Simulation summary

compound & symmetry & case & functional & remark & result \\
\hline
Ni2Al3 & P-3m1 & Re migration by the vacancy mechanism, on Al's site, paired with a vacancy of Al & RPBE on r2SCAN geometries & not checked against measurements; activation energies built on it missed their lab check & activation energy for migration within the (001) plane 1.33 eV; upper limit on the migration energy for diffusion in all three dimensions 1.60 eV; peak energy of the highest impurity–vacancy exchange step, measured from the most strongly bound impurity–vacancy pair 1.33 eV \\
RhSi & Pnma & W migration by the interstitial mechanism, axes b < a < c & r2SCAN meta-GGA & not checked against measurements & migration barrier E$_{m}$ (∥ [010]) 0.94 eV; activation energy for migration within the (100) plane 1.24 eV; activation energy for migration in three dimensions 1.35 eV; solution energy at the highest saddle point, relative to bulk W 5.69 eV; true interstitial energy above the ground-state configuration on a host lattice site 0.46 eV; interstitial migration energy E$_{m}$ along a path that never takes a substitutional site 0.48 eV \\
fcc Ni & - & zinc–vacancy pair moving on the nickel sublattice, path: the lowest for long-range travel & RPBE & - & activation barrier for hopping 1.11 eV \\
Pd$_{2}$Si & P$\bar{6}$2m, No. 189 & beryllium diffusing by the vacancy mechanism, Pd-site substitutional–vacancy pair, vacancy also on the Pd site & RPBE on r2SCAN geometries & not checked against measurements; the whole cell distorts, so it may depend on the cell's size; activation energies built on it missed their lab check & activation energy for migration within the (001) plane 0.79 eV; upper limit on the migration energy for diffusion in all three dimensions 0.93 eV; peak energy of the highest impurity–vacancy exchange step, measured from the most strongly bound impurity–vacancy pair 0.41 eV \\